DFT results

1. ZrNi2Ge2 (#129), (100) slab, 7.6-Å-thick slab: TM D(E) averaged from about 0.2 eV below to about 0.2 eV above EF 0.716 states/eV per atom
2. LiCl2 (#2), neutral antisite Cl on the Li sublattice, supercell size: 24 atoms: HSE06 theoretical largest gap near EF 3.188 eV, theoretical E_LUMO − E_HOMO 3.188 eV
3. InZn2Sc3 (#123): LDA D(E) averaged from about 0.2 eV below to about 0.2 eV above EF 0.831 states/eV per atom
4. MoTa7 (#166), (11-20) slab, 9.2-Å-thick slab: r2SCAN D(E) averaged from about 0.2 eV below to about 0.2 eV above EF 1.075 states/eV per atom
5. FeCuCl3Br (#1), neutral Cl vacancy (site 3 of 3), relative to the pure elements, supercell of 24 atoms: HSE06 (remark: doubtful: it includes the strain energy of another functional's geometry) formation enthalpy 1.71 eV
6. CoLaBC (#129), (001) slab, 7.7-Å-thick slab: PBEsol (remark: doubtful) degree of spin polarisation around EF -22.52 %
7. ULaAs2 (#123): HISS (remark: doubtful: the cells may be in different spin or electronic states, so their differences needn't come from the stated change) net magnetization 0.51 μB/atom
8. GaHg2CsSe4 (#23): PBEsol incompressibility 17 GPa
9. AlZnMg (#157), neutral antisite Al on the Zn sublattice (next to 3 Al and 6 Mg), relative to the pure elements, supercell of 27 atoms: HSE06 (remark: doubtful: it includes the strain energy of another functional's geometry) formation enthalpy 0.18 eV
10. Ti2LaO6 (#121): LDA+U D(E) averaged from about 0.4 eV below to about 0.4 eV above EF 0.541 states/eV per atom
11. BiGa4Au3Sr2 (#21), Pd substitutional on Au (5-fold site), sublattice concentration 1/9: PET-MAD-S 1.6 (machine-learned potential) substitution energy -0.26 eV
12. AgNiPt2 (#166): PBEsol (remark: without LO-TO splitting) highest-frequency Γ mode without LO–TO splitting 253 1/cm
13. Zn2Ba (#74), La substitutional on Ba, sublattice concentration 1/8: r2SCAN D(E) averaged from about 0.4 eV below to about 0.4 eV above EF 0.629 states/eV per atom
14. CuBaAs (#198), (001) slab, 9.9-Å-thick slab: r2SCAN VBM depth below vacuum 2.89 eV
15. SnAu3Sc4 (#166): r2SCAN lattice parameter along the a axis 4.809 Å, lattice parameter c 24.43 Å, ρ 9.054 g/cc, average nearest-neighbor distance 2.869 Å, closest atom–atom distance 2.780 Å
16. Re8USc3 (#156): MACE-MPA-0 (machine-learned potential) elastic Debye temperature θD 254.7 K